Computed values

According to r2SCAN, Na2LiAl2P3 in C2221 has a ρ_calc of 2.19 g cm⁻³, a signed distance to the hull of all other phases (positive above) of 107 meV/atom and a cohesive energy per atom of 3.30 eV atom⁻¹.
According to r2SCAN, NaGa2H7 in C2 has a formation energy of -0.04 eV atom⁻¹.
At the PBE level, Sr2ScGaO5 in Ima2, No. 46 shows a formation energy of -2.80 eV atom⁻¹.
According to PBE, LiNiAl2 in Fm-3m has a formation energy of -0.47 eV atom⁻¹.
According to r2SCAN, LaAuSn in P-62m has a rigidity modulus of 26 GPa and an E of 70 GPa.
According to PBEsol, Ca3CdSn2 in P4/mmm, No. 123 has a formation energy of -0.57 eV atom⁻¹.
At the DD-r2SCANH with spin-orbit coupling level, KTlF4 in P21/m shows a DD-r2SCANH minimum direct gap minus fundamental gap of 0.04 eV.
According to r2SCAN+U, VWF6 in R-3 has an energy difference ΔE = E(AFM) − E(FM) with both states in the same structure of 11.5 meV per magnetic atom, a shift in FM stabilisation energy relative to antiparallel order for each 1% of volume expansion of -0.49 meV per magnetic atom, an excess volume ΔV/V of the FM configuration over the antiparallel configuration of -0.62 %, a ratio of local moment magnitudes in the ferromagnetic state to those in the antiferromagnetic state of 1.01, an absolute change in the FM–AFM energy difference for a 1% volume increase of 0.49 meV per magnetic atom and an absolute volumetric strain at which the two magnetic states would have equal energy of 14.9 %.